First-principles data

| Formula | Space group | System | Functional | D(E) averaged from about 0.4 eV below to about 0.4 eV above EF [states/eV per atom] |
|---|---|---|---|---|
| 4H-silver | - | Ni on a lattice site (site 1 of 2), 1 in every 36 substituted | DFT-PBEsol | 0.299 |
| Mg5ZnIn2 | C2/m | Pb substituting for In, 1 in 8 | DFT-PBEsol | 0.380 |